Computed values

* Al5GaPN2Sb3 in Cm, #8: SG4 mean density of states in a window of roughly ±0.4 eV centred on EF 0.155 states/eV per atom
* Co2Ru4Ni6Cu3 in C2/m, #12: PBEsol mean density of states in a window of roughly ±0.4 eV centred on EF 1.202 states/eV per atom, spin polarisation in the vicinity of the Fermi level -12.74 %, largest local magnetic moment (spin contribution) 0.962 μ_B
* NbW3Ni4Ge4 in Pm, #6, +0.75% (001) biaxial strain: PBEsol mean density of states in a window of roughly ±0.4 eV centred on EF 0.480 states/eV per atom, ΔE vs. the undeformed cell 1.544 meV/atom, average in-plane normal stress (+ tensile, − compressive) 2.512 GPa
* NpSn3 in P4/mmm, +1% biaxial strain in the (100) plane: MGGAC mean density of states in a window of roughly ±0.4 eV centred on EF 0.492 states/eV per atom, largest local magnetic moment (spin contribution) 3.809 μ_B; vs experiment: unstrained NpSn3 (AuCu3 type, Pm-3m): ordered moment = 0.3 μB (for Np, Mössbauer resonance)
* In6GaN6Sb in R3m, #160: PBEsol mean density of states in a window of roughly ±0.4 eV centred on EF 0.139 states/eV per atom
* W2VSnS8 in Imm2, -2.25% biaxial strain in the (010) plane, other dimensions held: rVV10 mean density of states in a window of roughly ±0.4 eV centred on EF 0.265 states/eV per atom, spin polarisation in the vicinity of the Fermi level 26.28 %, largest local magnetic moment (spin contribution) 1.058 μ_B, ΔE vs. the undeformed cell 13.90 meV/atom, average in-plane normal stress (+ tensile, − compressive) -5.202 GPa
* Al2Ru in P4/mmm, #123: HSE06 mean density of states in a window of roughly ±0.4 eV centred on EF 0.288 states/eV per atom
* In2SnS in P1: BEEF-vdW mean density of states in a window of roughly ±0.4 eV centred on EF 0.251 states/eV per atom
* Si5Se6 in C2/m: r2SCAN mean density of states in a window of roughly ±0.4 eV centred on EF 0.324 states/eV per atom
* Ti5NbNi6 in Immm, #71: rVV10 mean density of states in a window of roughly ±0.4 eV centred on EF 1.012 states/eV per atom
* ScPd2Ni in P4/mmm, spins alternating (001) planes: r2SCAN mean density of states in a window of roughly ±0.4 eV centred on EF 0.856 states/eV per atom, largest local magnetic moment (spin contribution) 0.000 μ_B
* Mg2Y2Rh4SnSi3 in P1, #1: vdW-DF2 mean density of states in a window of roughly ±0.4 eV centred on EF 0.466 states/eV per atom
* InGaAlTe4 in I-4, #82: PBEsol mean density of states in a window of roughly ±0.4 eV centred on EF 0.255 states/eV per atom
* SrOsFeS6 in P-31m, #162: PBEsol mean density of states in a window of roughly ±0.4 eV centred on EF 0.599 states/eV per atom
* UPdSb2 in P4/nmm, #129: HSE12s mean density of states in a window of roughly ±0.4 eV centred on EF 0.371 states/eV per atom, largest local magnetic moment (spin contribution) 1.993 μ_B
* MgCd2Sc6Al3 in C2/m: PBEsol mean density of states in a window of roughly ±0.4 eV centred on EF 0.714 states/eV per atom, isotropic shear modulus μ (Hill approximation) 40.28 GPa, Young's modulus (Voigt–Reuss–Hill average) 102.5 GPa, ν (Hill average) 0.273, longitudinal acoustic velocity (polycrystalline average) 5.595 km s⁻¹, transverse wave speed cT in a polycrystalline solid 3.127 km s⁻¹
* YLuCr2O8 in I-4m2, spins ferromagnetic: WC mean density of states in a window of roughly ±0.4 eV centred on EF 0.398 states/eV per atom, spin polarisation in the vicinity of the Fermi level 95.03 %, largest local magnetic moment (spin contribution) 0.899 μ_B
* HfZr3Pb2As2 in P-6m2, #187: mBEEF mean density of states in a window of roughly ±0.4 eV centred on EF 0.665 states/eV per atom
* Nb2Co2GeSi in Pmc21: TM mean density of states in a window of roughly ±0.4 eV centred on EF 0.549 states/eV per atom
* MnBBiO in Pmc2_1, #26: LDA mean density of states in a window of roughly ±0.4 eV centred on EF 0.460 states/eV per atom, largest local magnetic moment (spin contribution) 3.510 μ_B
* LaY5As6 in C2/m, #12, +2% (010) biaxial strain: PBEsol mean density of states in a window of roughly ±0.4 eV centred on EF 0.138 states/eV per atom, ΔE vs. the undeformed cell 9.053 meV/atom, average in-plane normal stress (+ tensile, − compressive) 2.935 GPa
* C18H8N4Se2 in C2/m, at 1 GPa: LDA mean density of states in a window of roughly ±0.4 eV centred on EF 0.167 states/eV per atom
* BaIr2In9 in P6/mmm, #191: vdW-DF-cx mean density of states in a window of roughly ±0.4 eV centred on EF 0.270 states/eV per atom
* Pt5Ga3 in Pbam, #55: rMS-RPBEl mean density of states in a window of roughly ±0.4 eV centred on EF 0.294 states/eV per atom